Computed values

HfSnSi2O8 [Pm], +2% biaxial strain in the (001) plane / DFT-PBEsol / calculated band-gap energy 2.3 eV
Mn2PtPd [Pmmm], +1.2% uniaxial strain along [100] / DFT-PBEsol / V/N 14 Å³/atom
Ba2ZrTiO6 [#225] / revTPSS / V/N 14 Å³/atom
BaSrHf2O6 [#225] / MACE-MPA-0 (machine-learned potential) / Voigt–Reuss–Hill shear modulus 98.65 GPa / Young's modulus (Voigt–Reuss–Hill average) 246.1 GPa / stiffness matrix element C11 316.9 GPa / stiffness matrix element C12 84.77 GPa / stiffness matrix element C44 88.49 GPa / ν (Hill average) 0.247
LiCaAgAl [#216], at 7.5 gigapascals / DFT-PBE / lowest optical phonon frequency at Γ (imaginary shown as negative) 151.8 1/cm
ordered Si0.5Ge0.5 [#8] / PBE0@PBE / calculated minimum direct band gap 1.763 eV
wurtzite ZnS [P63mc], started as wurtzite / Stillinger-Weber (force field) / relative energy E_rel vs. the P63mc (form 1) polymorph -0.03 meV atom⁻¹
WMoS3Se [#156] / DFT-PBE (remark: doubtful: it includes the strain energy of another functional's geometry) / formation energy -0.8 eV per atom